Within r2SCAN meta-GGA, cubic HfSnF6 in No. 225 is found to have a mean Hf Bader volume of 9.8 Å3, a mean Sn Bader volume of 20.7 Å3 and a mean F Bader volume of 17.7 Å3.
Within r2SCAN meta-GGA, orthorhombic Ti3Rh5 in No. 65 is found to have a mean Ti Bader volume of 9.1 Å3 and a mean Rh Bader volume of 17.5 Å3.
Within r2SCAN+U, triclinic ordered Ba0.5Ca0.5CoF4 in No. 2 is found to have a mean Ba Bader volume of 24.4 Å3, a mean Ca Bader volume of 11.5 Å3, a mean Co Bader volume of 10.7 Å3 and a mean F Bader volume of 14.7 Å3.
tetragonal VCr5Ga2 in No. 115 was studied in r2SCAN meta-GGA, where its mean V Bader volume equals 10.3 Å3, its mean Cr Bader volume equals 11.7 Å3 and its mean Ga Bader volume equals 14.0 Å3.
triclinic C16H15Cl2NO2S in No. 2 was studied in r2SCAN+rVV10, where its mean C Bader volume equals 10.6 Å3, its mean H Bader volume equals 6.3 Å3, its mean O Bader volume equals 17.8 Å3, its mean N Bader volume equals 10.8 Å3, its mean S Bader volume equals 5.9 Å3 and its mean Cl Bader volume equals 29.5 Å3.
Within r2SCAN meta-GGA, orthorhombic ErCuO3 in No. 57 is found to have a mean Er Bader volume of 12.1 Å3, a mean Cu Bader volume of 10.3 Å3 and a mean O Bader volume of 12.0 Å3.
tetragonal V4Cr3Ir in No. 123 was studied in r2SCAN meta-GGA, where its mean V Bader volume equals 10.6 Å3, its mean Cr Bader volume equals 13.2 Å3 and its mean Ir Bader volume equals 21.7 Å3.
Within r2SCAN+rVV10, monoclinic CsLaSiS4 in No. 11 is found to have a mean Cs Bader volume of 38.1 Å3, a mean La Bader volume of 21.0 Å3, a mean Si Bader volume of 5.4 Å3 and a mean S Bader volume of 32.3 Å3.
Within r2SCAN+rVV10, hexagonal BaPtTe in No. 187 is found to have a mean Ba Bader volume of 26.1 Å3, a mean Pt Bader volume of 29.0 Å3 and a mean Te Bader volume of 30.8 Å3.
Within r2SCAN meta-GGA, tetragonal AgPdGaF6 in No. 102 is found to have a mean Ag Bader volume of 18.6 Å3, a mean Pd Bader volume of 15.6 Å3, a mean Ga Bader volume of 6.6 Å3 and a mean F Bader volume of 13.8 Å3.
Within r2SCAN+rVV10, cubic Fr2LuAgBr6 in No. 225 is found to have a mean Fr Bader volume of 43.0 Å3, a mean Ag Bader volume of 19.4 Å3, a mean Lu Bader volume of 13.9 Å3 and a mean Br Bader volume of 37.2 Å3.
monoclinic BaAu2Al3 in No. 12 was studied in r2SCAN meta-GGA, where its mean Ba Bader volume equals 27.0 Å3, its mean Au Bader volume equals 35.5 Å3 and its mean Al Bader volume equals 12.2 Å3.
Y3RhSi3 in C2/m was studied in r2SCAN meta-GGA, where its mean Y Bader volume equals 16.2 Å3, its mean Rh Bader volume equals 21.6 Å3 and its mean Si Bader volume equals 23.8 Å3.
tetragonal SrAg2Sn2 in No. 139 was studied in r2SCAN meta-GGA, where its mean Sr Bader volume equals 21.2 Å3, its mean Ag Bader volume equals 26.0 Å3 and its mean Sn Bader volume equals 27.9 Å3.
Within r2SCAN meta-GGA, hexagonal Mg2RhIn in No. 194 is found to have a mean Mg Bader volume of 7.1 Å3, a mean Rh Bader volume of 36.5 Å3 and a mean In Bader volume of 26.2 Å3.
Within r2SCAN meta-GGA, 6H-zinc selenide is found to have a mean Zn Bader volume of 14.6 Å3 and a mean Se Bader volume of 30.8 Å3.
Within r2SCAN meta-GGA, tetragonal Zr2Ni9Zn in No. 123 is found to have a mean Zr Bader volume of 11.9 Å3, a mean Ni Bader volume of 12.5 Å3 and a mean Zn Bader volume of 10.7 Å3.
Within r2SCAN meta-GGA, monoclinic Sc4CS in No. 12 is found to have a mean Sc Bader volume of 17.3 Å3, a mean C Bader volume of 19.9 Å3 and a mean S Bader volume of 25.1 Å3.
Within r2SCAN+U, tetragonal K4CuNi3F12 in No. 139 is found to have a mean K Bader volume of 17.2 Å3, a mean Cu Bader volume of 8.5 Å3, a mean Ni Bader volume of 8.5 Å3 and a mean F Bader volume of 13.0 Å3.
monoclinic Sr6As3N in No. 14 was studied in r2SCAN+rVV10, where its mean Sr Bader volume equals 22.0 Å3, its mean As Bader volume equals 49.1 Å3 and its mean N Bader volume equals 24.1 Å3.
tetragonal Y2Rh5InGe2 in No. 127 was studied in r2SCAN meta-GGA, where its mean Y Bader volume equals 14.3 Å3, its mean Rh Bader volume equals 19.6 Å3, its mean In Bader volume equals 17.9 Å3 and its mean Ge Bader volume equals 13.5 Å3.
Within r2SCAN meta-GGA, ErAsTe in Pnma is found to have a mean Er Bader volume of 15.9 Å3, a mean As Bader volume of 24.2 Å3 and a mean Te Bader volume of 34.0 Å3.
monoclinic C9H7Br2NO2 in No. 9 was studied in r2SCAN+rVV10, where its mean C Bader volume equals 9.0 Å3, its mean H Bader volume equals 5.5 Å3, its mean O Bader volume equals 14.8 Å3, its mean N Bader volume equals 22.6 Å3 and its mean Br Bader volume equals 33.0 Å3.
Within r2SCAN meta-GGA, tetragonal ordered Ta0.5Nb2.5W2 in No. 123 is found to have a mean Ta Bader volume of 18.4 Å3, a mean Nb Bader volume of 14.8 Å3 and a mean W Bader volume of 19.4 Å3.